Within PBEsol on r²SCAN geometries, an extra Ta atom in amorphous W39Si23N38 (relaxed from the largest voids, mean over sites) (remark: not checked against measurements; a learned potential made the glass; the glass settled further at some sites) is found to have a solution energy (against bulk Ta) of -0.93 eV.
Within ωB97X-D3(BJ), the transition state of the gas-phase oxidative addition CoCp(CO) + HBr → CoHCpBr(CO) (triplet path) is found to have a magnitude of the imaginary frequency of 440 cm-1, a total Hirshfeld charge on the first reactant's atoms of 0.18 e and a net spin population on the first reactant's atoms of 2.02.
Li on Zr's site in monoclinic ZrO2 [P21/c] (charge -2, spin 1/2, about C1 symmetry, nucleus: O with 3 Zr at 2.03 to 2.18 Å, 2.85 Å from the atom with the most spin) was studied in PBEsol on HSE06 geometries (remark: this charge is never the stable one), where its isotropic ¹⁷O hyperfine coupling a equals -4.02 MHz, its axial ¹⁷O hyperfine coupling b (A∥ = a + 2b) equals -8.95 MHz, its quadrupole coupling eQVzz/h of ¹⁷O equals -1.12 MHz and its net spin on the atom (in its Voronoi cell) equals 0.056 electrons.
Within LDA on PBEsol geometries, a random distribution of interstitial carbon in tetragonal Ru2Al3 [I4/mmm, No. 139] (6.0 per 100 lattice sites) is found to have a density of states at the Fermi level of 0.31 states/(eV atom).
Cl replacing Si at the coincidence-lattice interface between Si-terminated CoSi2(111) and N-terminated TaN(0001) in the WC structure (one solute atom per 0.86 nm², matched at 7:12 surface cells, rotated by 10.9°, TaN strained by -2.2% and -2.2%) was studied in GGA-PBEsol (remark: not checked against measurements; an idealized interface, with no sites tried inside the TaN; a lower structure may exist; the clean interface may be only metastable), where its segregation energy from a substitutional site in bulk CoSi2 (negative if bound) (most stable site) equals -0.94 eV.
Within HSE, Si replacing Ga near the interface between an Al2O3 overlayer and GaN(0001) (6.1 Å into the GaN from interface 1, the Ga face, (0001), of GaN against Al2O3) (remark: one site in one model; shallow levels aren't counted) is found to have a stable charge across the gap of GaN of 1 e.
the gas-phase oxygen transfer Pt(acac)2 + N2O → PtO(acac)2 + N2 (acac: acetylacetonate) was studied in transition-state theory with Eckart tunneling on r²SCAN-D4//ωB97X-D3(BJ) (remark: the same calculation in ωB97M-V missed its lab check on rates; a far lower saddle may exist), where its log10 of the rate constant in cm³ molecule⁻¹ s⁻¹ (100 °C, high-pressure limit) equals -36.5, its log10 of the rate constant in cm³ molecule⁻¹ s⁻¹ (200 °C, high-pressure limit) equals -31.3, its log10 of the rate constant in cm³ molecule⁻¹ s⁻¹ (300 °C, high-pressure limit) equals -28.0 and its log10 of the rate constant in cm³ molecule⁻¹ s⁻¹ (400 °C, high-pressure limit) equals -25.6.
The reaction La-O + HBr → La-Br + H-O of one molecule with one La-O bond in amorphous LaAlO3 (at one 2.67 Å bond picked as typical, with the attacked La bonded to 7 O, and the leaving O to 1 Al and 3 La at angles of 100°, 102° and 103° to the bond) was studied in r²SCAN+rVV10 (remark: this method missed its lab check on reaction energies; a learned potential made the glass; other bonds change too; the search is unsure in glasses with a metal; the molecule falls apart with no barrier; includes a lasting rearrangement of the glass), where its free energy of reaction (each gas at 1 bar, 25 °C) equals 0.88 eV, its free energy of reaction (each gas at 1 bar, 400 °C) equals 1.50 eV and its free energy of reaction (each gas at 1 bar, 900 °C) equals 2.30 eV.
Within PBEsol on r²SCAN geometries, Mn at the B position in hexagonal HfB2 [P6/mmm, No. 191] (rich limits set by the pure elements or spontaneous vacancies, ignoring other compounds) (remark: not checked against measurements; may not be converged with the cell's size) is found to have a solution energy (Hf-rich, Mn from bulk Mn) of 3.53 eV and a solution energy (B-rich, Mn from bulk Mn) of 5.14 eV.
Within r²SCAN, an In atom (bonded to 5 O; 3.68 Å from the defect) at an O vacancy holding two H (charge 0; as two H on metals; the missing O was bonded to 2 In and 2 Zn; nearest metals Zn at 2.0 Å, In at 2.1 Å, Zn at 2.5 Å, In at 2.7 Å and In at 3.4 Å) in amorphous InZnO_x (In/Zn = 1/1) (remark: not checked against measurements; a learned potential made the glass; the structure isn't a minimum in HSE06; with the core hole its sign may differ) is found to have an initial-state In 1s binding-energy shift (relative to its element's mean in the defect-free film) of -0.26 eV and an initial-state In 1s binding-energy shift (relative to the same atom without the defect) of -0.09 eV.
The band of the symmetric C-H stretch of CH3 bonded to C (4 modes per cell) at the reacting site after the step Hf(NEtMe)4 → Hf(NEtMe)3* + NEtMe* on unpassivated Ge(100) reconstructed into asymmetric dimers with p(2×2) periodicity (1.3 nm² cell) was studied in rev-vdW-DF2 (remark: the product may have lower forms), where its mean length of the stretching bonds equals 1.104 Å.
CH3CH(CH3)O(a) → CH3C(CH3)O(a) + H(a) on Ti5Si3(0001)-Si/Ti was studied in harmonic transition-state theory on r²SCAN+rVV10//rev-vdW-DF2 (remark: the same calculation in rev-vdW-DF2 missed its lab check on barriers; run without spin, with rev-vdW-DF2's change with spin added; the program warned about an electronic state; the barrier may be too low, as DFT didn't follow the whole path), where its log10 of the forward rate constant in s⁻¹ (200 °C) equals 1.9, its log10 of the forward rate constant in s⁻¹ (300 °C) equals 3.8, its log10 of the forward rate constant in s⁻¹ (400 °C) equals 5.1 and its log10 of the backward rate constant in s⁻¹ (300 °C, per site at unit coverages) equals -1.6.
Within rev-vdW-DF2, atomic Ru adsorbed on Ru/Si-terminated CsCl-type RuSi(110) precovered with 14.4 Si per nm² (0.97 nm² cell) is found to have a net Bader charge on the adsorbate of -0.85 e, a work function change on adsorption of 0.13 eV and a highest harmonic wavenumber of the adsorbate of 238 cm-1.
Within HSE06 on r²SCAN geometries, interstitial Rh in a bond-switching model of normal-density amorphous SiO2 (mean over cells' lowest sites) (remark: not checked against measurements; the glass is a bond-switching model; inside a band) is found to have a transition level above valence band (+3/+2) of -0.98 eV.
the F-43m phase of BP with O-for-P substitution at 3.12% of the P positions (doping level 1.3×10²¹ cm⁻³) (periodic array of neutral dopants, at the undoped r2SCAN lattice, site symmetry 3m, no spin-orbit coupling) was studied in r²SCAN (remark: not checked against measurements), where its share of the conduction band edge on O equals 1.7 % and its spin splitting of the conduction band edge (minority minus majority) equals -0.124 eV.
An O atom (neighbours Ga at 1.84 Å (which has 4 O), Zn at 1.88 Å (4 O), Ga at 1.93 Å (5 O)) in amorphous In-Ga-Zn oxide (In:Ga:Zn = 1:4:1) (defect-free, quenched sample 4, 1 eV broadening, energy scale calibrated to ZnO's measured peak) was studied in r²SCAN with half a core hole (remark: not checked against measurements; a learned potential made the glass), where its peak cross-section of the O K-edge absorption (1st of 4 peaks) equals 0.89 Mb, its peak cross-section of the O K-edge absorption (2nd of 4 peaks) equals 1.22 Mb, its peak cross-section of the O K-edge absorption (3rd of 4 peaks) equals 0.85 Mb and its peak cross-section of the O K-edge absorption (4th of 4 peaks) equals 0.48 Mb.
Cd on Ga's site next to interstitial Ga in wurtzite GaN [P63mc] (charge +1, spin 1/2, about Cs symmetry, nucleus: N with 5 Ga at 2.00 to 2.17 Å, 2.02 Å from the atom with the most spin, mean of 2 alike) was studied in r²SCAN on HSE06 geometries (remark: this charge is never the stable one; in a test radical the isotropic part was over 25% off the all-electron value), where its isotropic ¹⁴N hyperfine coupling a equals 35.5 MHz and its axial ¹⁴N hyperfine coupling b (A∥ = a + 2b) equals 2.76 MHz.
Re on Ga's site in Ga3AlP4 [P-43m] (an ordered alloy) was studied in HSE, where its zero phonon line (electron capture at charge +1) equals 1.70 eV, its relaxation energy (electron capture at charge +1) equals 0.10 eV, its emission peak if radiative (electron capture at charge +1) equals 1.60 eV and its emission width at 300 K (electron capture at charge +1) equals 0.17 eV.
Within transition-state theory on r²SCAN+rVV10, an individual indium atom adsorbed on Si(111) whose outermost atoms are each terminated by one chlorine atom (remark: this method missed its lab check on barriers; may depend on the cell and k-mesh; only a scale, as the barrier is under 3 kT) is found to have a rate per path of hopping in the easiest direction (250 °C) of 8.3e+10 s⁻¹ and a rate per path of hopping in the easiest direction (400 °C) of 1.5e+11 s⁻¹.
Within a mean-field microkinetic model on optB88-vdW//rev-vdW-DF2 (worse than guessing on published processes), a two-step thermal ALD cycle Cu(hfac)(cod) → CH3CH2OH depositing Cu on Cu(111) (doses: 10 Pa for 2 s then 100 Pa for 10 s, with 5 s purges, cod: 1,5-cyclooctadiene, hfac: hexafluoroacetylacetonate) (remark: this model missed its lab check; the precursor already loosens a ligand as it lands; the model has no sink for the precursor's carbon, so any that stays limits growth; self-limited growth, with solid C favoured; not yet steady) is found to have a net Cu growth per cycle (200 °C) of 1.9 atoms/nm².
Within r²SCAN on r²SCAN+rVV10 geometries, intact adsorbed Pt(MeCp)Me3 on clean (0001) surface of cobalt (coverage 1.19 per nm²) (remark: at best metastable, as a reacted form is lower) is found to have a work function with the adsorbate of 3.72 eV.
H_i near the a-ZrO2/a-Al2O3 interface (4.7 Å into the amorphous Al2O3 from interface 2, bonded to 1 O at charge +1, bonded to 2 Al at charge -1, Fermi level at the VBM of amorphous ZrO2, against H2 molecules) was studied in r²SCAN (remark: one site in one model; its depth differs with its charge; not checked against measurements), where its formation energy (charge +1) equals -2.21 eV.
Within r²SCAN+rVV10 on r²SCAN geometries, brittle cleavage along a (10-10) sheet of Pd solutes occupying Ta lattice sites in hexagonal TaN [P-6m2, No. 187] (WC-type structure, 2.95 Pd per nm² or 1 per 4 primitive cells of the plane, neutral cell, cut between atomic planes 1.70 Å apart, with N outermost on one side and Ta on the other) (remark: not checked against measurements; r2SCAN probably overstates the clean faces' magnetism; the clean faces are a reconstruction, which may need heat to form) is found to have a change in the relaxed work of separation per Pd atom (its segregation energy from the crystal to the new surface, negative if it embrittles) of -0.80 eV, a relative change in the relaxed work of separation (from the pure crystal's) of -7.7 % and a relaxed work of separation (both faces together) of 4.56 J/m².
Within r²SCAN molecular dynamics, the recoil ejection of O from the surface of bare bixbyite In2O3(111) (kick 50° from the outward normal at a random open azimuth to the O atom, which has 3 O-In bonds to the surface and is outermost, 1.78 nm² cell at 0 K, one trajectory after a recoil of 7.885 eV) is found to have a rise of the O (at 8.68 fs) of 0.52 Å, a rise of the O (at 19.33 fs) of 1.05 Å, a rise of the O (at 32.54 fs) of 1.54 Å and a rise of the O (at 52.5 fs) of 2.04 Å.
An ordered monolayer of the thiol C4H10S (R-SH → RS* + ½ H2, R = butyl) on (0001) face of bare titanium (3.85 molecules per nm², 2 per cell) was studied in BEEF-vdW on rev-vdW-DF2 geometries (remark: this kind of calculation missed its lab check; r2SCAN+rVV10's magnetism here may be an artefact; such changes were mostly too negative; without spin, though the layer may be magnetic), where its change in work function on coating equals -1.55 eV.
Within ωB97M-V/C-PCM//B3LYP-D4, the NH3-assisted hydrolysis of the Si–H bond in Si(OH)3-H in aqueous solution (3 further explicit waters, etchant at 1 mol/L, an alternative to the lowest path found, associative path) (remark: this method missed its lab check) is found to have a Gibbs energy barrier at 25 °C (largest rise from the reactants or any minimum reached first) of 85.1 kJ/mol.
Within rev-vdW-DF2, the reaction Sc(N(CH3)2)3(g) + SiH3CH3(g) → ScSi(s) + 3 CH3NCH2(g) + 5/2 H2(g) + CH4(g) (remark: this method missed its lab check, putting depositions too far uphill) is found to have an electronic reaction energy of 2.36 eV, a reaction free energy with each gas at 1 bar (200 °C) of -0.84 eV, a reaction free energy with each gas at 1 bar (300 °C) of -1.42 eV and a reaction free energy with each gas at 1 bar (400 °C) of -1.99 eV.
thermal atomic layer deposition of Pt on Pt(111) from PtF6 and HCOOH, with PtF6 dosed first (doses: 10 Pa for 2 s then 100 Pa for 10 s, with 5 s purges) was studied in a mean-field microkinetic model on rev-vdW-DF2 (worse than guessing on published processes) (remark: this model missed its lab check; etching; that may be false, as this functional puts deposition too far uphill), where its net Pt growth per cycle (400 °C) equals -0.90 atoms/nm².
A Ga atom (neighbours O at 1.87, 1.88, 2.00 and 2.08 Å; H at 1.77 Å; nearest metal Ga at 2.87 Å; 1.77 Å from the defect) at an O vacancy holding two H (charge +2; as one H on metal and a hydroxyl; the missing O was bonded to 3 Ga; nearest metals Ga at 1.8 Å, Ga at 1.8 Å, Ga at 2.3 Å, Ga at 2.9 Å and Ga at 3.3 Å) in Ga2O3 in the amorphous state was studied in HSE06 on r²SCAN geometries (remark: such values missed their lab check; a learned potential made the glass), where its quadrupole coupling C_Q of ⁷¹Ga equals -15.8 MHz and its field-gradient asymmetry η equals 0.76.
A Zn atom (bonded to 4 O; 2.97 Å from the defect) at an O vacancy holding one H (charge +1; as H on metal; the missing O was bonded to 1 Ga and 3 Zn; nearest metals Zn at 1.9 Å, Zn at 1.9 Å, Ga at 2.4 Å, Zn at 3.0 Å and Ga at 3.4 Å) in amorphous In-Ga-Zn oxide (In:Ga:Zn = 1:3:2) was studied in LAK on r²SCAN geometries (remark: such values missed their lab check; a learned potential made the glass), where its quadrupole coupling C_Q of ⁶⁷Zn equals 36.5 MHz.
Within r²SCAN, an O atom (bonded to 1 In, 1 Ga and 1 Zn; 3.40 Å from the defect) at an O vacancy (charge 0; the missing O was bonded to 1 In and 2 Ga; nearest metals Ga at 1.4 Å, Ga at 1.5 Å, In at 3.3 Å, In at 3.4 Å and Ga at 3.5 Å) in amorphous In-Ga-Zn oxide (In:Ga:Zn = 1:2:1) (remark: such values missed their lab check; a learned potential made the glass; includes a lasting rearrangement of the glass) is found to have a quadrupole coupling C_Q of ¹⁷O of 3.60 MHz and a field-gradient asymmetry η of 0.68.
Within r²SCAN, Te_Sb at the Sb core of the 30° Shockley partial dislocation in cubic GaSb [F-43m, No. 216] (Burgers vector 1/6⟨112⟩, line along ⟨110⟩, glide plane (111), core structure: glide set, with its core atoms paired along the line, one defect per 17.3 Å of line) (remark: this method missed its lab check in Si; includes the potential of a charged line, which depends on the cell) is found to have a binding energy to the dislocation (positive if they attract, Fermi level at mid-gap, charge -1 at the core and +1 in the bulk) of 0.42 eV and a binding energy to the dislocation (positive if they attract, charge +1) of -0.02 eV.